DFT results

beta-silicon nitride (P6₃/m), P_Si-P_Si, q = -2 by r2SCAN meta-GGA (remark: such values missed their lab check) => initial-state N 1s binding-energy shift from the perfect crystal (one atom 3.7 Å from the defect's centre) -0.10 eV, initial-state Si 2p binding-energy shift from the perfect crystal (one atom 3.7 Å from the defect's centre) -0.50 eV, initial-state N 1s binding-energy shift from the perfect crystal (one atom 3.8 Å from the defect's centre) -0.13 eV, initial-state Si 2p binding-energy shift from the perfect crystal (one atom 4.0 Å from the defect's centre) -0.62 eV